Simulation summary

crystal, symmetry, system, functional, remark, result
amorphous In-Zn oxide (In:Zn = 2:1), -, "In atom (with a share of the trapped electrons; neighbours O at 2.15, 2.15, 2.19 and 2.59 Å; nearest metal In at 2.78 Å; 3.63 Å from the defect) at interstitial H (charge -1; as a hydroxyl; nearest metals Zn at 2.4 Å, In at 2.5 Å, Zn at 2.8 Å, Zn at 2.8 Å and Zn at 2.9 Å)", r2SCAN meta-GGA, "not checked against measurements; a learned potential made the glass; it may ionize in a larger cell; metals trap two of the electrons, and in HSE06 such forms are almost never as stable as charge +1; includes a lasting rearrangement of the glass; without the cell's charged background, about 0.2 eV higher per unit of positive charge; with the core hole its sign may differ", initial-state In 1s binding-energy shift (relative to its element's mean in the defect-free film) 0.41 eV; initial-state In 1s binding-energy shift (relative to the same atom without the defect) 0.36 eV
intermediate of the gas-phase oxidative addition Rh(hfac)(CO) + CH4 → RhH(hfac)(CH3)(CO), -, "singlet, with both the old and the new bonds; hfac: hexafluoroacetylacetonate", ωB97M-V//ωB97X-D3(BJ), not checked against measurements, enthalpy at 298 K relative to the separated reactants -62.9 kJ/mol
GB diffusion of Cl in the Σ5 (310)[001] symmetric tilt GB of fcc Ag, -, -, DFT (PBEsol), the same calculation in r2SCAN missed its lab check, energy of the substitutional Cl above the most stable state of Cl there 0.00 eV; energy of the pair of substitutional Cl and a vacancy on Ag sites above the most stable state of Cl there 0.23 eV; energy of the Cl interstitial or interstitialcy above the most stable state of Cl there 0.23 eV
reaction Al(CH3CH(CH2)CH3)(Me-amd)* → Al(Me-amd)* + CH3CH(CH2)CH3* on Al-terminated NiAl(100), -, "Me-amd: N,N'-dimethylacetamidinate", r2SCAN+rVV10//rev-vdW-DF2, the same calculation in rev-vdW-DF2 missed its lab check, activation barrier from the adsorbed reactant 1.77 eV
h-BN, P63/mmc, "Al on B's site next to Al on B's site, at the measured lattice, charge +1, spin 1/2, about C2 symmetry, nucleus: Al with 4 N at 1.75 to 2.02 Å, part of the defect, 1.8 Å from the atom with the most spin, mean of 2 alike", HSE06 hybrid DFT, the isotropic part lacks core polarization, isotropic ²⁷Al hyperfine coupling a -36.4 MHz; axial ²⁷Al hyperfine coupling b (A∥ = a + 2b) 2.98 MHz
Si(111):H (1 H per top Si), -, "etch step (*Si)GeH2Cl + H(g) → *Si• + GeH3Cl(g) (H• breaking the last Ge-Si back bond, from the Ge side), in-plane cell area of 1.15 nm²", RPBE//r2SCAN+rVV10, not checked against measurements, "reaction energy (from the separated reactants to the separated products) -1.21 eV; reaction energy (from the separated reactants to the adsorbed products, before desorption) -1.12 eV; desorption energy of the gaseous product -0.09 eV"
rutile titanium(IV) oxide, -, "Al substituting for Ti, net spin moment: 1 μB for charge 0, 0 μB for charge -1", HSE06 hybrid DFT, depends on the cell's size; the host also self-traps holes; such energies were too low in their lab check, vertical photoionization energy (hole release from charge 0) 1.82 eV
monoclinic ZrO2, P21/c, "Nb on Zr's site next to a vacancy of O, charge -2, spin 1/2, on the O site with 4 Zr at a mean 2.21 Å, about C1 symmetry", PBEsol on HSE06 geometries, -, net spin on all the Nb atoms 0.63 electrons; net spin on all the O atoms 0.24 electrons; net spin on all the Zr atoms 0.14 electrons
bond scission in adsorbed SiClF3 yielding SiF3* + Cl* on the Ni/Si termination of NiSi(010) (Miller indices for b < a < c), -, -, r2SCAN+rVV10//rev-vdW-DF2, the same calculation in rev-vdW-DF2 missed its lab check, activation barrier from the adsorbed reactant 0.42 eV; energy of the transition state relative to the gas-phase reactant 0.10 eV
α-cristobalite SiO2(101) surface with 4.9 NH2 groups per nm², -, "etch step (*O)3Si(NH2) + HF(g) → (*O)3SiF + NH3(g) (HF replacing NH2, with a neighbouring group of the surface as the proton's relay), in-plane cell area of 1.63 nm²", HSE06-D3(BJ)//r2SCAN+rVV10 with a ωB97M-V cluster correction, "r2SCAN+rVV10 missed its lab check on barriers; the surface is metastable, as it has a lower form", activation barrier (from the adsorbed state) 1.25 eV; transition-state energy (relative to the separated reactants) 0.66 eV; reverse barrier (from the adsorbed products) 1.73 eV
MgAl2O4 spinel, Fd-3m, interstitial Fe, r2SCAN meta-GGA, -, "distance from the Fe atom to its nearest neighbour, O (charge +3) 1.91 Å; distance from the Fe atom to its nearest neighbour, O (charge +2) 1.87 Å; distance from the Fe atom to its nearest neighbour, O (charge +1) 1.94 Å; distance from the Fe atom to its nearest neighbour, O (charge 0) 1.80 Å; distance from the Fe atom to its nearest neighbour, O (charge -1) 1.93 Å"
amorphous oxide with a metal composition of In:Ga:Zn = 5:1:6, -, "O atom (bonded to 3 In and 1 Zn at 2.03 to 2.34 Å), defect-free, melt-quenched sample 5", HSE06 on r2SCAN geometries, such values missed their lab check; a learned potential made the glass, quadrupole coupling C_Q of ¹⁷O -3.54 MHz